DFT results

[DFT (r2SCAN)] amorphous InGaZnO4, In atom (with a share of the trapped electrons; neighbours O at 2.06, 2.20 and 2.30 Å; nearest metal Zn at 2.64 Å; 3.51 Å from the defect) at interstitial H (charge -1; as a hydroxyl; nearest metals Ga at 2.6 Å, Ga at 2.7 Å, In at 2.9 Å, Ga at 3.0 Å and Ga at 3.4 Å) (remark: a learned potential made the glass; metals trap two of the electrons, and in HSE06 such forms are almost never as stable as charge +1; includes a lasting rearrangement of the glass): Δns in the atomic sphere relative to the same atom without the defect = 0.17
[DFT (r2SCAN)] a-InGaO (In:Ga = 1:5), Ga atom (with a share of the trapped electrons; neighbours O at 1.91, 1.92 and 1.96 Å; nearest metal Ga at 2.48 Å; 1.51 Å from the defect) at an O vacancy (charge 0; the missing O was bonded to 3 Ga; nearest metals Ga at 1.5 Å, Ga at 1.5 Å, Ga at 3.4 Å, Ga at 3.7 Å and Ga at 3.7 Å) (remark: a learned potential made the glass; includes a lasting rearrangement of the glass): Δns in the atomic sphere relative to the same atom without the defect = 0.16
[DFT (r2SCAN)] amorphous indium gallium zinc oxide with an atomic ratio of In:Ga:Zn = 3:1:1, In atom (with a share of the trapped electrons; neighbours O at 2.15, 2.15, 2.21, 2.26 and 2.29 Å; nearest metal Ga at 3.02 Å; 2.08 Å from the defect) at an O vacancy (charge 0; the missing O was bonded to 4 In; nearest metals In at 1.8 Å, In at 2.1 Å, In at 2.4 Å, In at 2.6 Å and In at 3.8 Å) (remark: a learned potential made the glass): Δns in the atomic sphere relative to the same atom without the defect = 0.05
[DFT (r2SCAN)] Ga2O3 with an amorphous structure, Ga atom (with a share of the trapped electrons; neighbours O at 1.87, 1.88 and 1.91 Å; nearest metal Ga at 2.40 Å; 3.31 Å from the defect) at interstitial H (charge -1; as a hydroxyl; nearest metals Ga at 2.3 Å, Ga at 2.3 Å, Ga at 2.4 Å, Ga at 2.5 Å and Ga at 2.9 Å) (remark: a learned potential made the glass; metals trap two of the electrons; includes a lasting rearrangement of the glass): Δns in the atomic sphere relative to the same atom without the defect = 0.08